Calculated properties

tetragonal B1 P3 Ta8 (space group P422) by GGA-PBEsol → mean atomic volume 15 Å3/atom
rhombohedral hafnium niobium oxide (HfNb3O8) (space group R-3m), +2% biaxial strain parallel to (0001), zero out-of-plane strain by r²SCAN → near-Fermi-level density of states (DOS, window half-width ≈ 0.4 eV) 0.792 states/eV per atom